First-principles data

At the PBE0 level, ZnHg2PbTe2S2 in Pmm2 (remark: doubtful: the cell and its end members may not have kept one structure) shows an energy of mixing ΔE_mix (reference states: PbHg2ZnTe4 and PbHg2ZnS4, both in space group Pmm2) of 66.63 meV/atom.